Simulation summary

r²SCAN+rVV10 gives the band of the wag of CH2 bonded to two C (mixed with the bend of CH bonded to two C and Ir; C-C stretch of CH2 bonded to two C; the higher in wavenumber of 2 such; one mode per cell) at the reacting site after the step O-H* + Ir(MeCp)(chd) → O-Ir(chd)* + MeCpH (chd = 1,3-cyclohexadiene) on α-cristobalite SiO2(101) with 4.9 single silanols per nm² (1.6 nm² cell) (remark: such values missed their lab check in r2SCAN+rVV10; the product may have lower forms) a band position (harmonic approximation) of 1351 cm⁻¹ and a ν̃_harm with H replaced by ²H of 1170 cm⁻¹.